Computed values

OFR2 run on Sn2PbBi2 (space group No. 139) (remark: doubtful: it includes the strain energy of another functional's geometry) finished: enthalpy of formation = 0.1 eV/atom
DFT (PBEsol) run on Cd4SeSPo2 (space group No. 39) finished: enthalpy of formation = -0.4 eV/atom
PET-OMat-S (machine-learned potential) run on Ta3W2Ru (space group No. 65) finished: enthalpy of formation = -0.2 eV/atom
HSE06 hybrid DFT run on Fe2Co2Pd5Au3 (space group Cm) (remark: doubtful: it includes the strain energy of another functional's geometry) finished: enthalpy of formation = -0.2 eV/atom
SevenNet-l3i5 (machine-learned potential) run on SrAu2GeO4 (space group No. 23) finished: enthalpy of formation = -1.2 eV/atom
HSE06 hybrid DFT run on Ba2CoZnN (space group No. 123) finished: enthalpy of formation = -0.1 eV/atom
OFR2 run on Zn2Ga3AlIn2 (space group Immm) finished: enthalpy of formation = 0.1 eV/atom
HSE06 hybrid DFT run on AgCd2InSe4 (space group No. 8) finished: enthalpy of formation = -0.6 eV/atom
r2SCAN meta-GGA run on Si5Ge6C (space group P3m1) finished: enthalpy of formation = 0.2 eV/atom
N12 run on Ag5Ni3 (space group No. 10) finished: enthalpy of formation = 0.1 eV/atom
HSE06 hybrid DFT run on Cu2PtAl3 (space group No. 123) finished: enthalpy of formation = -0.5 eV/atom
DFT (PBEsol) run on CuZrN2 (space group No. 156) finished: enthalpy of formation = -0.6 eV/atom